{"formula": "hydroxylated monoclinic HfO2(-111), with 2.3 terminal OH and 2.3 bridging OH per nm²", "case": "one impact of a neutral 25 eV Ar atom, incident along the normal, aimed at a point 0.1 Å from the highest Hf atom, on a line that passes 1.78 Å from O 0.7 Å below the top and 0.10 Å from Hf 1.7 Å below the top, slab at 0 K", "xc": "r2SCAN molecular dynamics", "remark": "not checked against measurements; one trajectory, not a mean", "exit angle of the reflected Ar (from the normal) [degrees]": 11, "scattering angle of the reflected Ar (from its incident direction) [degrees]": 169}